{"compound": "Sc2Ni2N3Cl3", "space_group": "P-6m2", "method": "PW91", "remark": "doubtful", "density of states N(E) averaged over approximately EF ± 0.2 eV [states/eV per atom]": 0.354, "spin polarization near the Fermi level [%]": 10.40}